DFT results

gas-phase reaction ZnH(OtBu) → ZnH(OH) + Me2C=CH2; transition-state theory on ωB97M(2)//PBE0-D3(BJ) (remark: not checked against measurements); log10 of the high-pressure rate constant in s⁻¹ (200 °C) -14.0; log10 of the high-pressure rate constant in s⁻¹ (300 °C) -9.1; log10 of the high-pressure rate constant in s⁻¹ (400 °C) -5.6
SiH2CH3* → CH3* + SiH2* on Si-terminated CoSi2(111); rev-vdW-DF2; C-Si distance in the transition state (breaking bond) 2.24 Å; magnitude of the transition state's imaginary frequency (rigid slab) 165 cm-1; net Bader charge on the adsorbate in the transition state -0.12 e; zero-point correction to the forward barrier -0.02 eV